Compound & Space group & Theory & Remark & ΔE$_{mix}$ vs. R$\bar{3}$m LuZnPO and R$\bar{3}$m YZnPO [meV/atom] \\
\hline
Zn$_{4}$LuY$_{3}$P$_{4}$O$_{4}$ & Pm, #6 & hybrid DFT (HSE06) & doubtful: it includes the strain energy of another functional's geometry & 0.229 \\